Simulation summary

HSE run on zinc-blende SiGe (F-43m), interstitial vanadium (V, which isn't a vacancy), an ordered alloy, charge +1, spin 2, about Td symmetry, nucleus: V with 4 Si at 2.51 Å and 6 Ge at 2.80 to 2.82 Å, part of the defect and with the most spin (remark: transition-metal guests' couplings missed their lab check; the ground state is unsure; a mean over unlike nuclei or directions; the orbital term is left out, and may be large) finished: smallest-magnitude principal value of the ⁵¹V hyperfine tensor = -62.8 MHz, second-strongest principal component of the vanadium-51 hyperfine coupling = -62.8 MHz, A(⁵¹V) principal value (largest in magnitude) = -62.8 MHz, core spin-polarization contribution to A_iso(⁵¹V) = -174 MHz
RPBE run on H at the Σ13 (510)[001] symmetric tilt grain boundary in bcc W, one solute atom per 0.77 nm² (remark: only its sign in r2SCAN was checked against measurements) finished: Rice-Wang strengthening energy per solute atom (positive = strengthening, negative = embrittling), solute in its most stable site on either fracture surface = -0.63 eV
PBE0-D3(BJ)//ωB97X-D3(BJ) run on gas-phase ligand exchange CrO2Cl2 + Al(N(CH3)2)3 → CrO2(N(CH3)2)Cl + Al(N(CH3)2)2Cl (remark: not checked against measurements) finished: ΔH_rxn at 298 K = -110.8 kJ/mol
HSE run on Hf_Si near the interface of amorphous SiO2 capped with orthorhombic Hf0.5Zr0.5O2(100), 2.1 Å from interface 2 in a-SiO2, coordinated by 4 O (remark: one site in one model; its depth differs with its charge) finished: net magnetic moment (spin only) in charge state +2 = 0.00 Bohr magnetons, nearest-neighbour distance of the Hf atom (Hf–O), q = +2 = 1.922 Å, IAO partial charge on Hf (charge state +2) = 1.67 e